First-principles data

near-interface Ga dangling bond with three N back-bonds at SiO2 on both polar faces of GaN, 0.7 Å into the GaN from interface 1, the Ga face, (0001), of GaN against SiO2, total charge 0, reaction: Ga-H + H′2 → Ga-H′ + HH′; r2SCAN+rVV10 (remark: one path at one site in one model; an end point may not be fully relaxed; more than one step, with one saddle converged; not checked against measurements); energy of the transition state relative to the neutral passivated site alone and H2 in the gas 1.07 eV
interface between SiO2 and Si(001) in model 2, Si dangling bond (backed by three Si, a centre of the Pb family) near the interface, 1.2 Å into the Si from interface 2, total charge 0, reaction: Si-H + H′2 → Si-H′ + HH′; HISS (remark: one path at one site in one model; the same calculation in HSE06 missed its lab check); energy of the transition state relative to the neutral passivated site alone and H2 in the gas 3.04 eV; energy of the final state relative to the neutral passivated site alone and H2 in the gas 0.31 eV
Si2N• center near the Si4O5N2/Si(001) interface, 4.6 Å into the amorphous Si4O5N2 from interface 2, total charge 0, reaction: N-H + H′2 → N-H′ + HH′; r2SCAN (remark: one path at one site in one model; not checked against measurements); energy of the transition state relative to the neutral passivated site alone and H2 in the gas 3.13 eV; energy of the final state relative to the neutral passivated site alone and H2 in the gas 0.06 eV
an N dangling bond (backed by two Al and one Ga) near the interface of Si3N4 on the polar faces of Al0.25Ga0.75N, 0.8 Å into the Al0.25Ga0.75N from interface 2, the N face, (000-1), of Al0.25Ga0.75N against Si3N4, total charge 0, reaction: N-H + H′2 → N-H′ + HH′; r2SCAN+rVV10 (remark: one path at one site in one model; an end point may not be fully relaxed; more than one step, with one saddle converged; not checked against measurements); energy of the transition state relative to the neutral passivated site alone and H2 in the gas 1.08 eV
Si dangling bond with one Ge, one O and one Si neighbour near the interface of HfO2/SiO2 on (001)-oriented Si0.75Ge0.25 strained to Si, 0.6 Å into the Si0.75Ge0.25 from interface 1, the upper (001) face of Si0.75Ge0.25 against SiO2, total charge 0, reaction: Si-H + H′2 → Si-H′ + HH′; HSE06 (remark: one path at one site in one model; an end point may not be fully relaxed; more than one step, with one saddle converged; this method missed its lab check); energy of the transition state relative to the neutral passivated site alone and H2 in the gas 2.40 eV
a Ga dangling bond (backed by two As and one O) near the interface of Al2O3 on cation-terminated In0.5Ga0.5As(001), 0.5 Å into the In0.5Ga0.5As from interface 2, the lower cation-terminated (001) face of In0.5Ga0.5As against Al2O3, total charge 0, reaction: Ga-H + H′2 → Ga-H′ + HH′; r2SCAN (remark: one path at one site in one model; not checked against measurements); energy of the transition state relative to the neutral passivated site alone and H2 in the gas 0.90 eV; energy of the final state relative to the neutral passivated site alone and H2 in the gas 0.18 eV
threefold-coordinated Si atom bonded to two Si and one O, close to the interface of HfO2/SiO2 on Si(001), 0.5 Å into the Si from interface 4, the lower (001) face of Si against SiO2, total charge 0, reaction: Si-H + H′2 → Si-H′ + HH′; RPBE (remark: one path at one site in one model; the same calculation in HSE06 missed its lab check); energy of the transition state relative to the neutral passivated site alone and H2 in the gas 2.36 eV; energy of the final state relative to the neutral passivated site alone and H2 in the gas 0.09 eV